W2SiO6 in P-1 by DFT-r2SCAN → atomic volume 11.2 A^3/atom
Hf2MoC3 in P-3m1 by DFT-r2SCAN → atomic volume 11.7 A^3/atom